DFT results

aqueous [VO(C2H6O7P2)(H2O)3], distorted octahedral, doublet, ligand bound by 2 phosphoryl O, protonated at alcohol O and phosphoryl O ×2; ligand, in any protonation state: 1-hydroxyethane-1,1-diphosphonate by B3LYP-D4/C-PCM with no outer waters → d_min(V–Ophosphoryl) 1.945 Å, longest ligand V–O(phosphoryl) bond distance 1.956 Å, vanadium–oxo bond distance 1.586 Å, shortest V–O(water) distance 2.095 Å, longest V–OH2 bond length 2.342 Å